Computed values

When a S<sub>O</sub>-Cu<sub>i</sub> pair in monoclinic HfO<sub>2</sub> [P2<sub>1</sub>/c] is calculated with HSE06 (remark: a level of S_O–Cu_i may be missing; shallow levels aren't counted), the lowest stable charge is -1 e.